{"formula": "TaV5W4", "sg": "P4/mmm", "case": "(110) surface, 8.7 Å film", "xc": "PET-MAD-S 1.6 (machine-learned potential)", "surface energy [J/m²]": 3.25}
{"formula": "AuAg4 intermetallic", "sg": "I4/m", "xc": "DFT-PBEsol", "formation energy from the elements [eV/atom]": -0.04}
{"formula": "YGa6Al intermetallic", "sg": "P4/mmm", "case": "neutral point defect Vac_Al, 64-atom cell, from the pure elements", "xc": "DFT-PBEsol", "formation energy [eV]": 0.31}
{"formula": "Nb4W2Mo3 intermetallic", "sg": "P-3m1", "case": "(11-20) surface, 9.0 Å film", "xc": "HISS", "computed band-gap energy [eV]": 0.00}
{"formula": "indium gallium arsenide InGa2As3", "sg": "Pmm2", "xc": "DFT (r2SCAN)", "lattice parameter a [Å]": 4.100, "unit cell dimension b [Å]": 12.35, "cell parameter along the c axis [Å]": 5.826}
{"formula": "Mn2SbVO6", "sg": "P2_1/c", "case": "(010) surface, 5.4 Å film", "xc": "r2SCAN+rVV10", "remark": "not the ground state", "magnetic moment per atom [Bohr magnetons per atom]": 1.00}
{"formula": "Ba3SrMg4", "sg": "P4/mmm", "case": "neutral Ba vacancy (14-fold site), 32-atom cell, from the pure elements", "xc": "MACE-MPA-0 (machine-learned potential)", "formation energy [eV]": 1.44}
{"formula": "Ta2W2S7Te", "sg": "P3m1", "case": "point defect P_S (site 5 of 7), 1 in 21", "xc": "r2SCAN+D3(BJ)", "DOS within ~0.4 eV of E_F [states/eV per atom]": 0.339}
{"formula": "Y2Pd4Sn intermetallic", "sg": "R-3m", "case": "(10-11) surface, 3.9 Å film", "xc": "TM", "DOS within ~0.2 eV of E_F [states/eV per atom]": 0.563}
{"formula": "SiO2 (silicon(IV) oxide)", "sg": "C2/c", "case": "point defect Re_Si (site 1 of 2), 1 in 18", "xc": "DFT-PBEsol", "total spin moment m_s of the cell [μB]": 1, "highest spin magnetic moment among all atomic sites [μB]": 0.480}
{"formula": "MgNi2Ga", "sg": "P4/mmm", "xc": "DFT-PBEsol", "compression modulus [GPa]": 121}
{"formula": "Cu2OCl2", "sg": "Fddd", "case": "N substituting for O, 1 in 6", "xc": "DFT (r2SCAN)", "ΔE_sub [eV]": 2.83}
{"formula": "Sc2GeN", "sg": "P6_3/mmc", "xc": "DFT-PBEsol", "lowest q = 0 optical phonon frequency ν_opt (minus sign if imaginary) [cm-1]": 90.21}
{"formula": "HfZr2Co3 intermetallic", "sg": "P-3m1", "xc": "hybrid DFT (HSE06)", "remark": "doubtful: it includes the strain energy of another functional's geometry", "formation energy from the elements [eV/atom]": -0.47}
{"formula": "tetragonal platinous sulfide", "case": "point defect Sc_Pt, 1 in 16", "xc": "SOGGA", "ΔE_sub [eV]": -2.25}
{"formula": "CrFeRh4Ga2 intermetallic", "sg": "P4/mmm", "case": "point defect Pd_Rh, 1 in 16", "xc": "DFT-PBEsol", "DOS within ~0.4 eV of E_F [states/eV per atom]": 0.876, "spin polarization near E_F [%]": 0.39, "total spin moment m_s of the cell [μB]": 29.61, "highest spin magnetic moment among all atomic sites [μB]": 3.212}
{"formula": "Ru2AuAl3", "sg": "P4/mmm", "case": "(110) surface, 8.7 Å film", "xc": "DFT-PBEsol", "E_vac − E_F [eV]": 4.85}
{"formula": "TiTaCo2 intermetallic", "sg": "P4/mmm", "case": "(110) surface, 8.0 Å film", "xc": "hybrid DFT (HSE06)", "E_vac − E_F [eV]": 4.31}
{"formula": "barium lanthanum telluride BaLaTe2", "sg": "P4/mmm", "case": "point defect S_Te (next to 4 Ba and 2 La), 1 in 16", "xc": "r2SCAN+SOC", "ΔE_sub [eV]": -0.66}
{"formula": "V4Mo3", "sg": "R-3m", "case": "Mn substituting for V (site 1 of 2), 1 in 16", "xc": "DFT (r2SCAN)", "DOS within ~0.4 eV of E_F [states/eV per atom]": 0.801}
{"formula": "Ta2MoGa intermetallic", "sg": "P4/mmm", "case": "(110) surface, 4.7 Å film", "xc": "DFT (r2SCAN)", "DOS within ~0.2 eV of E_F [states/eV per atom]": 0.807}
{"formula": "MgFeRh4Al2", "sg": "P4/mmm", "case": "Si substituting for Al (site 1 of 2), 1 in 8", "xc": "DFT (r2SCAN)", "lattice parameter a [Å]": 4.236, "cell parameter along the c axis [Å]": 5.999, "average distance from the dopant site to its 8 nearest neighbors [Å]": 2.532, "volume change per atom [%]": -0.417}
{"formula": "AgCrTiS4", "sg": "P2", "case": "neutral Cr-on-Ti antisite (site 1 of 2), 28-atom cell", "xc": "r2SCAN+rVV10", "remark": "doubtful: the moment doesn't fit the electron count, so bands are partly filled on this k-mesh", "total spin moment m_s of the cell [μB]": 14.16, "highest spin magnetic moment among all atomic sites [μB]": 2.834}
{"formula": "tantalum niobium nitride Ta4Nb3N7", "sg": "P-6m2", "xc": "MACE-MPA-0 (machine-learned potential)", "compression modulus [GPa]": 402}
{"formula": "YPdAuAg", "sg": "I-4m2", "xc": "hybrid DFT (HSE06)", "DOS within ~0.2 eV of E_F [states/eV per atom]": 0.406, "mean Fermi velocity ⟨v_F⟩ [10⁵ m/s]": 5.724}
{"formula": "TiS", "sg": "P63/mmc", "case": "Br substituting for S, 1 in 18", "xc": "r2SCAN+SOC", "DOS within ~0.4 eV of E_F [states/eV per atom]": 0.630}
{"formula": "K5PdO2I", "sg": "P4/mmm", "case": "point defect Ca_K (14-fold site), 1 in 20", "xc": "hybrid DFT (HSE06)", "computed largest spacing between adjacent energy levels near the Fermi level [eV]": 1.458, "computed electronic gap between occupied and empty levels [eV]": 0.000}
{"formula": "Nb3MoCN2", "sg": "Immm", "case": "(010) surface, 10.9 Å film", "xc": "hybrid DFT (HSE06)", "DOS within ~0.2 eV of E_F [states/eV per atom]": 0.326}
{"formula": "Pt8Ge", "sg": "I4/mmm", "case": "(100) surface, 8.3 Å film", "xc": "hybrid DFT (HSE06)", "remark": "doubtful: it includes the strain energy of another functional's geometry", "surface energy [J/m²]": 1.77}
{"formula": "rubidium chloride RbCl3", "sg": "P-1", "case": "(100) surface, 5.5 Å film", "xc": "DFT (r2SCAN)", "EA [eV]": 4.34}
{"formula": "TiTaPtAl3 intermetallic", "sg": "Amm2", "case": "(110) surface, 8.2 Å film", "xc": "HISS", "computed band-gap energy [eV]": 0.00}
{"formula": "yttrium gallium selenide Y3GaSe2", "sg": "Immm", "xc": "r2SCAN+rVV10", "DOS within ~0.2 eV of E_F [states/eV per atom]": 0.205}